First-principles data

Cu (fcc) sigma-9 (221)[1-10] symmetric tilt boundary containing Ti, solute at the most compressed Cu site of the GB, 1 atom per 0.77 nm² by DFT-r2SCAN (remark: this method missed its lab check) => segregation energy from a substitutional site in bulk Cu (negative if bound) 0.00 eV